DFT results

| Formula | System | Method | Remark | log10 of the net rate per site in s⁻¹ at 150 °C, ignoring competing reactions | log10 of the net rate per site in s⁻¹ at 250 °C, ignoring competing reactions | log10 of the net rate per site in s⁻¹ at 350 °C, ignoring competing reactions | log10 of the net rate per site in s⁻¹ at 450 °C, ignoring competing reactions |
|---|---|---|---|---|---|---|---|
| methylated amorphous SiO2 (a model of SiOCH), with 2.8 Si-CH3 and 1.4 OH per nm², carrying the product of O-H* + Mo(NtBu)2(NMe2)2 → O-Mo(NtBu)2(NMe2)* + HNMe2 | reaction Mo(NtBu)2(NMe2)* + H2 → MoH(NtBu)(NHtBu)(NMe2)*, cell footprint 1.45 nm², gas pressure set to 10 Pa | transition-state theory on r2SCAN+rVV10 | not checked against measurements; one patch of a glass that a learned potential made; the product can fall back, so it assumes a further step that takes 1 s; the reference surface relaxed to a lower form; the slab may have a lower form; with estimated vibrations | -14.5 | -11.5 | -11.2 | -11.3 |